DFT results

compound  space group  case  expt.  functional  remark  calculated electronic band gap [eV]
K2TeS2  Cmc2_1, orthorhombic  same cell size and shape as Rb2TeS2  -  DFT-HSE06  -  1.91
ZnGeO3  C2/c, monoclinic  -  -  HISS+SOC  -  4.91
Ca3PbS4  P4/mmm  at 6 GPa  -  DFT-HSE06  -  1.51
CdZn2SeTe2  P3m1, trigonal  -  -  HSE03  -  0.89
TiMnRhSn  F-43m  -  -  mBEEF  -  0.30
Rb2MgI2Cl2  I4/mmm  -  -  DFT-HSE06  -  4.40
InSbO4  P2_1/c, monoclinic  -  -  HSE12s  -  3.49
W4Nb3Mo  Cm, monoclinic  +0.75% biaxial strain parallel to (001)  -  DFT-PBEsol  -  0.00
FeF4  Cmmm, orthorhombic  [100] axis strained uniaxially by +0.75%  -  PBEsol+DMFT  not the ground state  1.49
CaZnO2  Cmcm, orthorhombic  -  -  rev-vdW-DF2  -  2.24
GaAl4Sb5  R3m  -  Al0.8Ga0.2Sb (alloy, F-43m): band gap 1.49 eV (300 K, cast ingot, p-type 8.6e17 to 2.8e18 cm-3, optical)  SCAN0  -  1.95
Ti3N  Cmmm, orthorhombic  -  -  r2SCAN+D3(BJ)-ATM  -  0.00